Calculated properties

crystal, space group, case, method, remark, result, measured
stannite Cu₂HgGeTe₄, I4̄2m, -, r²SCANh, -, mean atomic volume 28.5 Å3/atom, -
monoclinic Y₂W₂O₇, C2/m, "element: O, u: W 1.5", r²SCAN+U with 1.5 eV on W, -, surface V_O formation energy 3.70 eV, -
tetragonal ThB₄ (thorium tetraboride), P4/mbm, -, r2SCAN meta-GGA, -, density 8.42 g cm⁻³; energy relative to the most stable decomposition products -137 meV atom⁻¹; atomisation energy per atom 6.79 eV/atom; Fermi-level density of states 0.21 per eV per atom, "density = 8.45 g/cm³ (ThB4 type, theoretical, from lattice), cohesive energy = 6.38 eV per atom (tetragonal, atomization energy from thermochemical data at 298 K)"
Mg2Si5N8, Cc, (11-1) surface, r2SCAN meta-GGA, may be polar, γ_surf 2.40 J/m^2, -